Calculated properties

| Crystal | System | Theory | Remark | ¹⁷O quadrupole coupling constant (C_Q) [MHz] |
|---|---|---|---|---|
| amorphous 4:2:3 indium-gallium-zinc oxide | O atom (bonded to 1 Ga and 3 Zn; 3.22 Å from the defect) at an O vacancy (charge 0; the missing O was bonded to 1 In, 1 Ga and 1 Zn; nearest metals Ga at 1.5 Å, Zn at 1.6 Å, In at 2.1 Å, In at 3.2 Å and In at 3.4 Å) | LAK on r2SCAN geometries | such values missed their lab check; a learned potential made the glass; the sign means little, as η is near 1 | 3.08 |